compound, symmetry, system, method, remark, result
LiYW2O8, P2/c, "neutral W-on-Y antisite, 48-atom cell, from the pure elements", optB86b-vdW, doubtful: it includes the strain energy of another functional's geometry, E_f 7.16 eV
trigonal Al6IrSi2, P31m, "Ag_Ir, substituted fraction x = 1/6", SCAN, doubtful: it includes the strain energy of another functional's geometry, substitution energy 3.34 eV
monoclinic Ge5S2Se2Te, Cm, "neutral V_Ge (site 5 of 5), periodic cell with 30 atoms", HSE06 hybrid DFT, -, theoretical largest gap near EF 0.599 eV; theoretical energy of the lowest unoccupied state relative to the highest occupied state 0.000 eV
Sc8Ag4LiMg2Cu, Imm2, -, SOGGA11, doubtful: it includes the strain energy of another functional's geometry, "E_mix (ref. Sc4Ag2MgCu and Sc4Ag2LiMg, both Amm2) 1.364 meV atom⁻¹"
hexagonal IrSc6Sb2, P-62m, "(10-10) facet, slab thickness = 6.6 Å", PET-OMAD-S (machine-learned potential), -, surface energy 1.12 J/m2
tetragonal ZrFeMnSi2, I-4m2, "Mo_Zr, substituted fraction x = 1/5", TM, doubtful: it includes the strain energy of another functional's geometry, substitution energy 2.70 eV
rhombohedral Zr3ON, R3c, -, MACE-MPA-0 (machine-learned potential), -, K0 200 GPa
Mg4ZnGa, -, "(110) film, about 12 Å thick", WC, doubtful, mean density of states in a window of roughly ±0.2 eV centred on EF 0.493 states/eV per atom
FeTeSe, P2/m, "Br substituting for Se, 1 in 8", DFT (PBEsol), -, mean density of states in a window of roughly ±0.4 eV centred on EF 0.482 states/eV per atom
hexagonal Al3PdIr2Zr3, P-62m, "(10-10) facet, slab thickness = 18.5 Å", DFT (PBEsol), -, mean density of states in a window of roughly ±0.2 eV centred on EF 0.616 states/eV per atom
layered NbLiO2, -, "Sn_Nb, substituted fraction x = 1/8", MACE-MPA-0 (machine-learned potential), -, substitution energy 4.23 eV
monoclinic VLuO4, C2/c, -, HSE06 hybrid DFT, -, a 4.970 Å; lattice constant c 11.05 Å
Cu2Sb2Se5, -, "neutral Se_Cu in a sheet, pure-element reservoirs, 36-atom supercell", HSE06 hybrid DFT, doubtful: it includes the strain energy of another functional's geometry, E_f 0.38 eV
cubic Cu, Fm-3m, "substitutional vanadium dopant, 3.7% V-doped", DFT-LDA, -, mean density of states in a window of roughly ±0.4 eV centred on EF 0.440 states/eV per atom; spin polarization near EF 17.35 %; total magnetization of the cell 2.135 Bohr magnetons; largest atomic spin magnetic moment 1.514 Bohr magnetons
Ag4Zn4InGa3, P3m1, -, DFT (PBEsol), -, heat of formation 0.01 eV atom⁻¹
Y5PtSe4, I4/mmm, -, SOGGA, doubtful, mean density of states in a window of roughly ±0.2 eV centred on EF 0.485 states/eV per atom
monoclinic Ni2Co5Fe3, Cm, "Ru_Fe (site 1 of 3), substituted fraction x = 1/9", BEEF-vdW, -, mean density of states in a window of roughly ±0.4 eV centred on EF 1.158 states/eV per atom; spin polarization near EF -37.85 %; total magnetization of the cell 46.79 Bohr magnetons; largest atomic spin magnetic moment 2.493 Bohr magnetons
PdNiGe2, P21/m, -, DFT (PBEsol), -, lowest q = 0 optical phonon frequency ν_opt (minus sign if imaginary) 94.69 cm-1
tetragonal CuCo2Hf3, P4/mmm, "Pd_Cu, substituted fraction x = 1/4", PET-OMat-S (machine-learned potential), -, substitution energy -0.93 eV
hexagonal GaMnLa3S7, P63, -, r2SCAN+rVV10, not the ground state, heat of formation -2.06 eV atom⁻¹
perovskite VKF3, -, "neutral v_V, periodic cell with 40 atoms", r2SCAN meta-GGA, not the ground state, mean outward relaxation of the nearest neighbours around the defect 0.133 Å; largest host-atom relaxation distance 0.273 Å
tetragonal perovskite MnKF3, I4/mcm, -, DD-RSH-CAM, not the ground state, total magnetic moment per atom 1.00 μ_B/atom
orthorhombic Ga2Ir4TiHf, Cmmm, -, HSE06 hybrid DFT, -, heat of formation -0.99 eV atom⁻¹
YRe4Si2, P42/mnm, "Pb substituting for Si, 1 in 8", rev-vdW-DF2, doubtful: it includes the strain energy of another functional's geometry, substitution energy 4.33 eV